Simulation summary

Q: What does DFT (r2SCAN) give for RhV7S14 [P-3]?
A: The crystallographic density D_x is 3.96 g/cc, the E_hull (compound itself excluded from the hull) is 52 meV/atom and the cohesive energy E_c is 4.64 eV/atom.

Task: estimate the DFT (r2SCAN) result for LaAg4Sc3S8 [P3m1].
Answer: crystallographic density D_x 4.52 g/cc, E_hull (compound itself excluded from the hull) 51 meV/atom and cohesive energy E_c 4.62 eV/atom

Q: What does r2SCAN+rVV10 give for PrAgTe2 [P-421m]?
A: The crystallographic density D_x is 6.58 g/cc and the E_hull (compound itself excluded from the hull) is 69 meV/atom.

Q: What does DFT (r2SCAN) give for CaNi2O2 [I41/amd]?
A: The crystallographic density D_x is 4.87 g/cc, the E_hull (compound itself excluded from the hull) is 303 meV/atom, the cohesive energy E_c is 4.87 eV/atom and the Fermi-level density of states is 0.25 per eV per atom.

Q: What does r2SCAN+rVV10 give for BaSe3S4 [P3]?
A: The crystallographic density D_x is 3.76 g/cc, the E_hull (compound itself excluded from the hull) is 68 meV/atom and the cohesive energy E_c is 3.42 eV/atom.

Task: estimate the r2SCAN+rVV10 result for BaBi2Te4 [Pnma].
Answer: crystallographic density D_x 6.87 g/cc, E_hull (compound itself excluded from the hull) 5 meV/atom and cohesive energy E_c 3.27 eV/atom

Q: What does DFT (r2SCAN) give for CuCd2GaS4 [P2]?
A: The crystallographic density D_x is 4.62 g/cc, the E_hull (compound itself excluded from the hull) is 50 meV/atom and the cohesive energy E_c is 3.29 eV/atom.

Q: What does DFT (r2SCAN) give for SrLaGa3O7 [Cmm2]?
A: The crystallographic density D_x is 5.26 g/cc, the E_hull (compound itself excluded from the hull) is -13 meV/atom and the cohesive energy E_c is 5.53 eV/atom.
When SrLaGa3O7 (P-421m) is measured, the density is 5.25 g/cm³ (single crystal, 298 K, approximate, pink Er-doped crystal, specific gravity).

Task: estimate the DFT (r2SCAN) result for Zr3Ga2N2 [P-3m1].
Answer: crystallographic density D_x 6.68 g/cc, cohesive energy E_c 5.85 eV/atom and Fermi-level density of states 0.457 per eV per atom

Q: What does r2SCAN+U give for W9PoO28(O2) [P-1]?
A: The crystallographic density D_x is 7.30 g/cc and the E_hull (compound itself excluded from the hull) is 74 meV/atom.

Q: What does r2SCAN+U give for Mo7Si15O41(BO3)(PO4) [P1]?
A: The crystallographic density D_x is 3.68 g/cc.

Q: What does DFT (r2SCAN) give for LaCoSi2 [Cmcm]?
A: The crystallographic density D_x is 5.87 g/cc, the E_hull (compound itself excluded from the hull) is 26 meV/atom, the cohesive energy E_c is 5.18 eV/atom and the Fermi-level density of states is 0.48 per eV per atom.

Task: estimate the r2SCAN+U result for Mg24Zn4PdV3O32 [I4/mmm].
Answer: crystallographic density D_x 4.38 g/cc, E_hull (compound itself excluded from the hull) 112 meV/atom and Fermi-level density of states 0.17 per eV per atom

Task: estimate the DFT (r2SCAN) result for Y5Ir13 [P-6m2].
Answer: crystallographic density D_x 15.42 g/cc, E_hull (compound itself excluded from the hull) -6 meV/atom, cohesive energy E_c 7.01 eV/atom and Fermi-level density of states 0.68 per eV per atom

Task: estimate the r2SCANh result for Ca15Ga(BO3)(SeO3)15 [P1].
Answer: crystallographic density D_x 3.95 g/cc

Task: estimate the DFT (r2SCAN) result for Mn2Co8Ru10B [R-3m].
Answer: crystallographic density D_x 10.15 g/cc, E_hull (compound itself excluded from the hull) 229 meV/atom, cohesive energy E_c 5.25 eV/atom and Fermi-level density of states 0.85 per eV per atom